| crystal | space group | method | result |
|---|---|---|---|
| GaAl2Sb3 | I-4m2, No. 119 | DFT (PBEsol) | shear modulus (Hill average) 29.54 GPa; Young's modulus (Hill average) 74.75 GPa; elastic constant C11 97.88 GPa; elastic constant C12 22.13 GPa; elastic constant C13 39.43 GPa |
| TiPtNi2Si8 | Cmmm, No. 65 | PET-OMat-S (machine-learned potential) | shear modulus (Hill average) 47.80 GPa; Young's modulus (Hill average) 127.8 GPa |